First-principles data

With rMS-RPBEl, we obtain for CsBr (10-10) (space group #194) (12.9 Å thick) a CBM depth below vacuum of 0.54 eV.

Calculations on the (11-20) surface of HfTeH2 (space group R3m) (7.1 Å film) with HSE06 yield a CBM depth below vacuum of 3.61 eV.

Calculations on a two-dimensional (2D) nanosheet of HfSSe (space group #11) (1 ML) with MGGAC yield a CBM depth below vacuum of 5.12 eV.

With PBEsol, we obtain for Hg<sub>5</sub>BeTe<sub>6</sub> (010) (space group #8) (13.5 Å thick) a CBM depth below vacuum of 4.31 eV.

Calculations on a two-dimensional (2D) nanosheet of SnZrTe<sub>4</sub> (space group #36) (1 ML) with rev-vdW-DF2 yield a CBM depth below vacuum of 4.24 eV.

Calculations on SnLa<sub>2</sub>BaO<sub>6</sub> (001) (space group #14) (13.1 Å thick) with PBEsol yield a CBM depth below vacuum of 1.16 eV.

Calculations on a two-dimensional (2D) nanosheet of MnS<sub>6</sub>F<sub>2</sub> (space group #12) (1 ML) with LDA (remark: not the ground state) yield a CBM depth below vacuum of 4.21 eV.

Calculations on SrCl<sub>4</sub> (100) (space group #2) (10.2 Å thick) with PBEsol yield a CBM depth below vacuum of 4.80 eV.